Calculated properties

r2SCAN+D4 gives a 2D sheet of P an ionization energy of 5.2 eV.
rVV10 gives a sheet of Pt2SSe3 (space group Pm) (2 layers) (remark: doubtful) an ionization energy of 5.5 eV.
r2SCAN meta-GGA predicts that the (111) Cs2PoI6 surface (space group Fm-3m, #225) (slab thickness = 13.5 Å) has an ionization energy of 6.1 eV.
DFT (PBEsol) gives the (11-20) surface of RbK2I3 (space group P-3m1) (12.6 Å film) an ionization energy of 5.3 eV.
DFT-LDA predicts that the (010) Ga3NPSb surface (space group Cm, #8) (slab thickness = 7.5 Å) has an ionization energy of 5.2 eV.
DFT-LDA predicts that a sheet of CaTlTeI (space group R3m) (2 layers) (remark: doubtful) has an ionization energy of 6.0 eV.
vdW-DF3-opt1 predicts that a (11-20) film of Rb4BeP2 (about 9 Å thick (on the ordered crystal's own axes)) has an ionization energy of 2.7 eV.
HSE06 hybrid DFT gives the (11-20) RbLi2YCl6 surface (space group R-3, #148) (slab thickness = 6.5 Å) an ionization energy of 7.9 eV.
r2SCAN meta-GGA gives the (010) Na2AuCoO4 surface (space group Amm2, #38) (slab thickness = 3.6 Å) (remark: not the ground state) an ionization energy of 4.4 eV.
HSE06 hybrid DFT gives the (010) Ga2AlPAs2 surface (space group Imm2, #44) (slab thickness = 17.8 Å) an ionization energy of 5.6 eV.
r2SCAN+SOC gives the (110) Ba2Bi2S5 surface (space group C2/m, #12) (slab thickness = 9.7 Å) an ionization energy of 3.9 eV.
SG4 predicts that the (010) Cs2SrSn2Se4 surface (space group C2/m, #12) (slab thickness = 8.5 Å) (remark: doubtful: the cells may differ in a second way, such as a distortion that only some of them made, so their differences needn't come from the stated change) has an ionization energy of 4.1 eV.